DFT results

According to PBE, Ge substituting for Al in B2 NiAl (Pm-3m) (1 in 16) has a density of electronic states g(E) within roughly 0.4 eV on either side of the Fermi level of 0.405 states/eV per atom.

According to PBEsol, the (100) facet of orthorhombic Si2CN4 (#41) (8.3-Å-thick slab) has an ionisation energy of 6.55 eV.